First-principles data

LAK ΔSCF on r2SCAN geometries predicts that an O atom (neighbours Ga at 1.98 Å (which has 5 O), In at 2.14 Å (5 O), In at 2.18 Å (6 O), In at 2.27 Å (6 O)) in amorphous In-Ga oxide (In:Ga = 2:1) (defect-free, quenched sample 8) (remark: not checked against measurements; a learned potential made the glass) has an O 1s XPS binding energy shift vs. the mean over O atoms in the defect-free film of -0.20 eV.
r2SCAN ΔSCF predicts that an O atom (of a hydroxyl; neighbours Zn at 2.11 Å (which has 5 O), In at 2.15 Å (5 O); H at 0.968 Å; 0.97 Å from the defect) at interstitial H (charge -1; as a hydroxyl; nearest metals In at 2.7 Å, Zn at 2.7 Å, Ga at 2.8 Å, Zn at 2.8 Å and Zn at 3.3 Å) in amorphous indium gallium zinc oxide with an atomic ratio of In:Ga:Zn = 5:1:6 (remark: a learned potential made the glass; it may ionize in a larger cell; metals trap two of the electrons, and in HSE06 such forms are almost never as stable as charge +1; without the cell's charged background, about 0.2 eV higher per unit of positive charge) has an O 1s XPS binding energy shift vs. the mean over O atoms in the defect-free film of 0.04 eV.